r2SCAN+U+rVV10 run on CsMo2OBr5 (P4/mmm) finished: formation energy = -1.12 eV/atom
r²SCAN run on Na2ZnH4 (Fddd) finished: V/N = 12.7 A^3/atom